Simulation summary

CdI2/PtTeSe vdW heterojunction
functional: r2SCAN+rVV10 with HSE06 band edges
remark: this method failed a lab check: barrier for holes
band offset VBM(PtTeSe) − VBM(CdI2): 1.06 eV

Pm-3m CsPbCl3(110) on Fd-3m Ge(110), fit 2
functional: r2SCAN+rVV10 with HSE06 band edges
band offset VBM(CsPbCl3) − VBM(Ge): -1.00 eV
band offset CBM(CsPbCl3) − CBM(Ge): -0.120 eV

cubic InP(110) covered by cubic SrPd2(100)
functional: r2SCAN+rVV10 with HSE06 band edges
remark: this method failed a lab check: a barrier's change between two metals on one substrate
n-type Schottky barrier: 0.547 eV
p-type Schottky barrier: 0.835 eV

amorphous SiO2/HfO2 stack with an oxide layer whose cations are 50% holmium and 50% zirconium
functional: DFT (r2SCAN)
remark: a learned potential made the glass
V_t shift: -0.302 V
additional thickness: 2.59 Å
formation energy E_f per cation (crystalline oxide reference): 0.209 eV

film of hexagonal MoS2(0001) on rhombohedral Al4C3(0001)
functional: r2SCAN+rVV10
W_sep: 0.781 J m-2
minimum distance across the interface d_min: 2.58 Å
potential step due to the interface dipole: 1.06 eV

P2/c GdTaO4(001) on P63mc AlN(11-20)
functional: r2SCAN+rVV10
W_sep: 3.14 J m-2
minimum distance across the interface d_min: 1.77 Å
potential step due to the interface dipole: 0.776 eV

zircon-type ThSiO4(100) deposited on rhombohedral Sb2Te2Se(0001)
functional: r2SCAN+rVV10 with HSE06 band edges
band offset VBM(ThSiO4) − VBM(Sb2Te2Se): -3.39 eV
band offset CBM(ThSiO4) − CBM(Sb2Te2Se): 3.21 eV

1L-SnO on a Sn(101) electrode
functional: r2SCAN+rVV10
unrelaxed interfacial cleavage energy: 0.341 J m-2
monolayer–substrate separation: 3.16 Å
contact work function: 4.19 eV
vacuum level shift on adding the 2D layer: -0.226 eV

film of hexagonal Ti2InN(0001) on hexagonal SrIn2P2(0001)
functional: r2SCAN+rVV10
remark: this method failed a lab check: work of separation
W_sep: 2.65 J m-2

SnSb2Te4/BiBrTe vdW heterojunction
functional: r2SCAN+rVV10 with HSE06 band edges
band offset CBM(SnSb2Te4) − CBM(BiBrTe): 0.0931 eV

cubic NbRuSb(110) deposited on cubic InP(110)
functional: r2SCAN+rVV10 with HSE06 band edges
band offset VBM(NbRuSb) − VBM(InP): 1.10 eV
band offset CBM(NbRuSb) − CBM(InP): 0.714 eV

PbZrO3/LaYO3 heterostructure, strained to LaYO3 (001)
functional: a dielectric-dependent hybrid with spin–orbit coupling
band offset VBM(PbZrO3) − VBM(LaYO3): 0.661 eV
calculated energy gap of PbZrO3: 2.98 eV
calculated energy gap of LaYO3: 6.86 eV

Pnma YCrO3(100) on R-3m B6P(10-11)
functional: r2SCAN+rVV10 with HSE06 band edges
band offset VBM(YCrO3) − VBM(B6P): -1.52 eV
band offset CBM(YCrO3) − CBM(B6P): -0.292 eV

film of cubic ZrMo2(111) on trigonal PtSe2(0001)
functional: r2SCAN+rVV10
W_sep: 2.76 J m-2
minimum distance across the interface d_min: 2.44 Å
contact potential difference (CPD): -1.89 eV

R-3m Sb(0001) on Pnma GeS(100)
functional: r2SCAN+rVV10 with HSE06 band edges
remark: this method failed a lab check: a barrier's change between two metals on one substrate
n-type Schottky barrier: 0.855 eV
p-type Schottky barrier: 0.834 eV

Si0.9375Ge0.0625/Si0.90625Ge0.09375 on Ge(001)
functional: HSE06 with spin–orbit coupling
band offset CBM(Si0.90625Ge0.09375) − CBM(Si0.9375Ge0.0625): 0.0267 eV
band offset VBM(Si0.9375Ge0.0625) − VBM(Si0.90625Ge0.09375): -0.0144 eV
calculated energy gap of Si0.9375Ge0.0625: 0.468 eV
calculated energy gap of Si0.90625Ge0.09375: 0.481 eV